Computed values

[r2SCAN+SOC] intermetallic V9Mo2 (C2/m), (1 1 0) slab, 7.9 Å slab (remark: doubtful: it includes the strain energy of another functional's geometry): surface energy γ = 2.95 J m⁻²
[r²SCAN] La2Pd3TiGe4 (C222), Cd substituting for Pd (5-fold site), 1 in 9: lattice parameter a = 6.126 Å, lattice parameter b = 6.113 Å, unit-cell parameter c = 10.73 Å, doped-site bond distance d_avg, averaged over the 5 nearest neighbours = 2.692 Å, volume change per atom = 1.534 %
[HISS] HfAu2Al (P63/mmc): computed Eg = 0.00 eV
[r²SCAN] Ta4Nb2VC7 (tantalum niobium vanadium carbide) (R3m): E_f = -0.69 eV per atom
[optB86b-vdW] HfZrBi (I4mm), (100) surface, 11.2 Å film: work function = 3.85 eV
[PBEsol+SOC] intermetallic YSc2Pd4In (R-3m), La_Y, 1 of 4 replaced: average DOS within approximately ±0.4 eV of the Fermi level = 0.597 states/eV per atom
[r2SCAN+D3(BJ)] In2Ga3AlAs6 (indium gallium aluminum arsenide) (Pmm2), Sn_As (site 4 of 4), 1 of 12 replaced: computed occupied-unoccupied gap = 0.000 eV
[r²SCAN] ordered InP0.125As0.375Sb0.5 (Cm), Ge_Sb (site 2 of 4), 1 of 12 replaced: lattice parameter a = 7.686 Å, lattice parameter b = 4.440 Å, unit-cell parameter c = 29.28 Å, doped-site bond distance d_avg, averaged over the 4 nearest neighbours = 2.606 Å, volume change per atom = -1.046 %
[r²SCAN] Cs2CeI6 (cesium cerium iodide) (Fm-3m), (1 1 1) slab, 13.6 Å slab: computed Eg = 1.00 eV
[r²SCAN] Heusler GaMnCo2, Pd_Co, 1 of 16 replaced: average DOS within approximately ±0.4 eV of the Fermi level = 0.735 states/eV per atom, spin polarization near EF = 3.87 %, total magnetic moment per cell = 36.35 μ_B, maximum local spin moment = 3.155 μ_B
[PET-OMat-S (machine-learned potential)] Ga2V2O7 (gallium vanadium oxide) (C2/m): polycrystalline shear modulus in the Voigt-Reuss-Hill approximation = 38.80 GPa, Hill Young's modulus EH = 106.5 GPa, νH = 0.372, longitudinal sound speed in the polycrystalline material = 6.603 km s⁻¹, polycrystalline shear wave velocity = 2.977 km s⁻¹, Debye characteristic temperature from elastic data = 434.4 K
[r²SCAN] Pd3As2 (palladium arsenide) (Ibam), (0 1 0) slab, 10.2 Å slab: work function = 4.66 eV
[r²SCAN] ScRhSi3 (scandium rhodium silicide) (Cmmm), (1 0 0) slab, 3.9 Å slab: mean NN distance = 2.454 Å, slab thickness between the outermost nuclei = 2.809 Å, minimum nearest-neighbour distance = 2.283 Å
[GGA-PBEsol] In2BNP2 (P3m1), neutral In_P (4-fold site), cell size N_atoms = 24: average DOS within approximately ±0.4 eV of the Fermi level = 0.164 states/eV per atom
[GGA-PBEsol] intermetallic RuPtCoAl3 (P4mm): average DOS within approximately ±0.4 eV of the Fermi level = 0.380 states/eV per atom, spin polarization near EF = 0.68 %, maximum local spin moment = 0.301 μ_B
[GFN1-xTB (tight binding)] Ge7C5 (Cm), Al_Ge (site 5 of 7), 1 of 21 replaced: average DOS within approximately ±0.4 eV of the Fermi level = 0.102 states/eV per atom
[r²SCAN] intermetallic NbNi3 (P6_3/mmc): C33 = 399.0 GPa, C44 = 71.78 GPa, νH = 0.311, longitudinal sound speed in the polycrystalline material = 6.262 km s⁻¹, polycrystalline shear wave velocity = 3.278 km s⁻¹, Debye characteristic temperature from elastic data = 476.4 K
[HISS+SOC] CaLa2ZrO6 (R-3), (10-10) surface, 5.2 Å film: ionisation energy = 6.16 eV
[r²SCAN] WPt9Cu2 (P4/mmm), neutral Cu-on-Pt antisite (site 3 of 4), 48-atom cell, from the pure elements: E_form = 0.03 eV
[HSE] CoSr3C3PN2 (Pm): mass density = 3.605 g cm⁻³, mean NN distance = 1.800 Å, lattice parameter a = 8.792 Å, lattice parameter b = 5.553 Å, unit-cell parameter c = 8.950 Å, angle β between the conventional lattice vectors a and c = 118.5 deg
[PBEsol+DMFT] Sr3Ga3Ge2NbO14 (P321), Co substituting for Ga, 1 in 6: maximum PM-phase persistent d-shell moment = 3.691 μ_B, largest equal-time local magnetic moment of any d shell = 3.727 μ_B
[r2SCAN+D3(BJ)-ATM] ZnS (zinc sulfide) (Cm), C_S (site 4 of 5), 1 of 20 replaced (remark: doubtful: the moment doesn't fit the electron count, so bands are partly filled on this k-mesh): computed widest gap in the density of states around EF = 2.138 eV, computed occupied-unoccupied gap = 0.000 eV [measured: undoped ZnS (phase not stated): band gap 3.68 eV (300 K, direct)]
[HSE] intermetallic AuAg4, (110) film, ~9 Å slab cut parallel to {210} of the cubic parent structure, with In occupying the outermost Ag sites: work function = 4.15 eV
[r2SCAN+SOC] intermetallic CaPtPdIn (F-43m): average DOS within approximately ±0.4 eV of the Fermi level = 0.438 states/eV per atom
[MS-PBEl] Pt3Sn2 (Cmcm), Cd substituting for Sn (7-fold site), 1 in 12: average DOS within approximately ±0.4 eV of the Fermi level = 0.399 states/eV per atom
[MACE-MPA-0 (machine-learned potential)] intermetallic La3Cu2 (I4/mmm): E_f = -0.11 eV per atom
[r²SCAN] ZnHg5S3Se3 (P3m1), Sb_Se (site 1 of 3), 1 of 9 replaced: lattice parameter a = 4.204 Å, unit-cell parameter c = 21.04 Å, doped-site bond distance d_avg, averaged over the 4 nearest neighbours = 2.708 Å, volume change per atom = 0.838 %
[HSE] Ca3PdGa3Ge2 (calcium palladium gallium germanide) (P31m), neutral Ge_Pd, 54-atom cell, μi = μi(pure element) (remark: doubtful: it includes the strain energy of another functional's geometry): E_form = 1.10 eV
[PET-OMat-S (machine-learned potential)] ordered AlP0.8Sb0.2 (Cm), (0 1 0) slab, 4.0 Å slab: surface energy γ = 0.60 J m⁻²
[r2SCAN+SOC] Sc3GeN (Cmcm), Bi_Sc (14-fold site), 1 of 18 replaced (remark: doubtful: it includes the strain energy of another functional's geometry): energy of substitution = 3.51 eV
[r2SCAN+D3(BJ)] ScAl2N3 (P-6m2), neutral N vacancy (next to 3 Al and 2 Sc), 48-atom cell: total magnetic moment per cell = 1 μ_B, maximum local spin moment = 0.039 μ_B
[DFT-LDA] SbP5 (Cm), Ge_P (site 2 of 5), 1 of 30 replaced (remark: doubtful: it includes the strain energy of another functional's geometry): energy of substitution = -0.22 eV